DFT results

TaTi5C3 in P31m by HSE -> V/N 13 Å^3/atom
Zn4OTe3 in P-43m by GGA-PBEsol -> formation energy -0.5 eV per atom